At the r²SCAN+rVV10 level, wurtzite AlN with Mg on 16.7% of the cation sites and Si on 16.7% of the cation sites ((0001) film at -1% biaxial strain, one quasi-random Al32Mg8Si8N48 cell, single domain) (remark: not checked against measurements) shows an elastic constant C11 of 394 GPa, an elastic constant C12 of 148 GPa, an elastic constant C13 of 107 GPa, an elastic constant C33 of 375 GPa and an elastic constant C44 of 110 GPa.
At the r²SCAN+rVV10 level, the reaction Co* + 2 Cl* + 2 C2H6(g) → Co vacancy + Co(C2H5)2(g) + 2 HCl(g) at a top Co atom (originally bonded to 5 Cl) on CoCl₂ (101̄4) (1.49 nm² slab cell) (remark: this method missed its lab check on which materials etch; another spin state is close in energy) shows a ΔE_overall per atom removed of 6.64 eV.
At the DFT (r2SCAN) level, the Sn-C pair (Sn_{Si}–Cᵢ) in diamond cubic Si in Fd3̄m (ground-state structure at each charge state q) shows a lowest principal value of the force dipole tensor at defect charge q = +1, Fermi level at the top of the valence band (positive when it dilates the crystal) of 1.2 eV, a second-largest principal value of the elastic dipole tensor P_ij at q = +1 with the Fermi level at the valence band edge (positive sign for expansion) of 13.5 eV and a P_1 in the +1 charge state for E_F = E_v (elastic dipole principal values ordered P_1 ≥ P_2 ≥ P_3, positive for dilatation of the crystal) of 22.6 eV.
According to one-shot HSE06 on r²SCAN+rVV10 orbitals and geometries, a free-standing (100) film of 6 cation layers cut from brookite (Pbca) TiO2 (indexed on a 9.2 × 5.4 × 5.1 Å cell, in-plane lattice relaxed, with areas as cut, bare) (remark: not checked against measurements) has a γ_surf (mean of both faces) of 0.91 J m-2.
According to B2GP-PLYP-D3(BJ)//ωB97X-D3(BJ), the gas-phase dissociative electron attachment e⁻ + Hhfac → CF3C(OH)CHCO + CF3⁻ (parent molecule: hexafluoroacetylacetone (enol)) (remark: not checked against measurements) has a thermochemical reaction threshold ΔE(0 K) of 1.99 eV.
According to DFT (r2SCAN), an In atom (bonded to 5 O at 2.08 to 2.23 Å) in In₂O₃ in the amorphous phase (quenched structure 3, no defects) (remark: such values missed their lab check, which had only other elements; a learned potential made the glass) has a ¹¹⁵In quadrupole coupling C_Q (eQV_zz/h) of -147 MHz and a quadrupolar asymmetry of 0.68.
According to DFT (r2SCAN), interstitial H in amorphous In-Ga-Zn oxide (In:Ga:Zn = 10:1:1) (charge -1, with H bonded to In at 1.80 Å, In at 1.83 Å, and 2.59 Å from the nearest O) (remark: a learned potential made the glass; this method's wavenumbers just missed their lab check) has a top harmonic frequency among the H vibrations of 1918 cm-1 and a Q_B(H) of -0.44 e.
According to RPBE//rev-vdW-DF2, CCHCHCHCCHCH₂CO on Rh(111) (remark: the same calculation in rev-vdW-DF2 missed its lab check) has an E_f [CH₄(g)/H₂O(g)/H₂(g) reference] of 10.68 eV.